Calculated properties

ordered In0.25Al0.75P [P-43m, cubic], Hf at the Al position, alloy with an ordered atomic arrangement by r2SCAN with HSE06 band edges + a polaron self-interaction correction (remark: such peaks were too low in GaN; this method missed its lab check on levels) -> luminescence band maximum for radiative capture of a hole by the defect with charge 0 1.71 eV
Al7BN8 [Cm], Re on Al's site, an ordered alloy, on the 4b site with 4 N neighbours at a mean 1.90 Å by r2SCAN with HSE06 band edges (remark: such peaks were too low in GaN) -> Eem (radiative e⁻ capture, initial charge +2) 1.92 eV